First-principles data

amorphous InGaZnO_x (In/Ga/Zn molar ratio 1/1/2), O atom (bonded to 1 In and 2 Zn; 2.76 Å from the defect) at interstitial H (charge +1; as a hydroxyl; nearest metals Zn at 2.3 Å, Zn at 2.6 Å, Zn at 2.6 Å, In at 2.7 Å and In at 2.8 Å)
functional: LAK on r²SCAN geometries
remark: such values missed their lab check; a learned potential made the glass
¹⁷O quadrupolar coupling constant C_Q: 5.11 MHz

non-crystalline InGaZnO4 formed by cooling at 3 kelvin per picosecond, O atom (bonded to 2 In, 1 Ga and 1 Zn; 3.95 Å from the defect) at interstitial H (charge -1; as H on metal; nearest metals Zn at 1.7 Å, In at 1.8 Å, In at 2.8 Å, Ga at 3.3 Å and Zn at 3.5 Å)
functional: r2SCAN
remark: such values missed their lab check; a learned potential made the glass; usually not the lowest form at this charge
¹⁷O quadrupolar coupling constant C_Q: -2.89 MHz
quadrupolar asymmetry: 0.79

amorphous InGaZnO_x (In/Ga/Zn molar ratio 2/2/1), O atom (bonded to 2 In and 1 Ga at 1.83 to 2.22 Å), melt-quench model no. 3, without defects
functional: HSE06 on r²SCAN geometries
remark: such values missed their lab check; a learned potential made the glass
¹⁷O quadrupolar coupling constant C_Q: 4.05 MHz

amorphous InGaZnO_x (In/Ga/Zn molar ratio 1/3/6), O atom (bonded to 1 In, 1 Ga and 2 Zn at 1.87 to 2.24 Å) (the lower in coupling of 2 such), melt-quench model no. 3, without defects
functional: r²SCAN with semicore states
remark: such values missed their lab check; a learned potential made the glass
¹⁷O quadrupolar coupling constant C_Q: -3.48 MHz

In2O3 in the amorphous state, O atom (bonded to 4 In; 3.05 Å from the defect) at an O vacancy (charge +2; the missing O was bonded to 3 In; nearest metals In at 2.5 Å, In at 2.9 Å, In at 3.2 Å, In at 3.6 Å and In at 3.8 Å)
functional: LAK on r²SCAN geometries
remark: such values missed their lab check; a learned potential made the glass; includes a lasting rearrangement of the glass
¹⁷O quadrupolar coupling constant C_Q: 2.49 MHz

amorphous InGaZnO_x (In/Ga/Zn molar ratio 3/1/2), O atom (bonded to 3 In and 1 Zn; 2.55 Å from the defect) at interstitial H (charge -1; as a hydroxyl; nearest metals Zn at 2.4 Å, Zn at 2.4 Å, Zn at 2.5 Å, In at 2.8 Å and In at 2.9 Å)
functional: LAK on r²SCAN geometries
remark: such values missed their lab check; a learned potential made the glass; metals trap two of the electrons, and in HSE06 such forms are almost never as stable as charge +1; the sign means little, as η is near 1
¹⁷O quadrupolar coupling constant C_Q: -1.23 MHz

amorphous In-Ga-Zn oxide (In:Ga:Zn = 3:1:1), O atom (bonded to 1 In, 1 Ga and 2 Zn; 3.08 Å from the defect) at an O vacancy (charge +2; the missing O was bonded to 3 In and 1 Ga; nearest metals Ga at 2.1 Å, In at 2.5 Å, In at 2.5 Å, In at 2.7 Å and In at 3.3 Å)
functional: r2SCAN
remark: such values missed their lab check; a learned potential made the glass; the sign means little, as η is near 1
¹⁷O quadrupolar coupling constant C_Q: -2.05 MHz
quadrupolar asymmetry: 0.95

amorphous InGaZnO_x (In/Ga/Zn molar ratio 10/1/1), O atom (bonded to 3 In; 2.62 Å from the defect) at an O vacancy holding one H (charge +1; as H on metal; the missing O was bonded to 4 In; nearest metals In at 2.1 Å, In at 2.2 Å, In at 2.3 Å, In at 2.6 Å and In at 3.5 Å)
functional: LAK on r²SCAN geometries
remark: such values missed their lab check; a learned potential made the glass
¹⁷O quadrupolar coupling constant C_Q: 4.62 MHz

amorphous InGaZnO_x (In/Ga/Zn molar ratio 4/1/1), O atom (bonded to 3 In at 2.00 to 2.19 Å), melt-quench model no. 3, without defects
functional: r2SCAN
remark: such values missed their lab check; a learned potential made the glass
¹⁷O quadrupolar coupling constant C_Q: 4.72 MHz
quadrupolar asymmetry: 0.73

amorphous InGaZnO_x (In/Ga/Zn molar ratio 1/3/2), O atom (bonded to 1 In, 1 Ga and 3 Zn; 3.83 Å from the defect) at interstitial H (charge -1; as a hydroxyl; nearest metals Zn at 2.6 Å, Ga at 2.6 Å, Ga at 2.7 Å, In at 3.3 Å and In at 3.3 Å)
functional: HSE06 on r²SCAN geometries
remark: such values missed their lab check; a learned potential made the glass; metals trap two of the electrons, and in HSE06 such forms are almost never as stable as charge +1
¹⁷O quadrupolar coupling constant C_Q: 2.02 MHz

amorphous InGaZnO_x (In/Ga/Zn molar ratio 5/1/6), O atom (bonded to 1 In, 1 Ga and 2 Zn; 3.54 Å from the defect) at an O vacancy holding one H (charge +1; as H on metal; the missing O was bonded to 2 In and 2 Zn; nearest metals Zn at 2.0 Å, In at 2.2 Å, Zn at 2.2 Å, In at 2.3 Å and Ga at 3.7 Å)
functional: LAK on r²SCAN geometries
remark: such values missed their lab check; a learned potential made the glass
¹⁷O quadrupolar coupling constant C_Q: 2.80 MHz

amorphous InZnO_x (In/Zn = 1/3), O atom (bonded to 1 In and 3 Zn at 1.95 to 2.22 Å), melt-quench model no. 1, without defects
functional: LAK on r²SCAN geometries
remark: such values missed their lab check; a learned potential made the glass
¹⁷O quadrupolar coupling constant C_Q: 1.78 MHz

amorphous InGaO_x (In/Ga = 1/1), O atom (bonded to 2 In and 2 Ga at 1.94 to 2.23 Å), melt-quench model no. 3, without defects
functional: HSE06 on r²SCAN geometries
remark: such values missed their lab check; a learned potential made the glass
¹⁷O quadrupolar coupling constant C_Q: 2.40 MHz

amorphous InGaZnO_x (In/Ga/Zn molar ratio 3/2/1), O atom (bonded to 3 In and 1 Ga at 1.91 to 2.35 Å), melt-quench model no. 2, without defects
functional: LAK on r²SCAN geometries
remark: such values missed their lab check; a learned potential made the glass
¹⁷O quadrupolar coupling constant C_Q: 1.42 MHz

amorphous GaZnO_x (Ga/Zn = 2/1), O atom (bonded to 2 Ga; 2.91 Å from the defect) at an O vacancy holding one H (charge -1; as H on metal; the missing O was bonded to 3 Ga; nearest metals Ga at 1.8 Å, Ga at 2.4 Å, Ga at 2.5 Å, Ga at 2.6 Å and Zn at 3.0 Å)
functional: r2SCAN
remark: such values missed their lab check; a learned potential made the glass; metals trap two of the electrons, and in HSE06 such forms are almost never as stable as charge +1
¹⁷O quadrupolar coupling constant C_Q: -5.18 MHz
quadrupolar asymmetry: 0.84

amorphous InZnO_x (In/Zn = 1/1), O atom (bonded to 1 In and 3 Zn at 1.90 to 2.18 Å), melt-quench model no. 2, without defects
functional: r²SCAN with semicore states
remark: such values missed their lab check; a learned potential made the glass
¹⁷O quadrupolar coupling constant C_Q: 1.34 MHz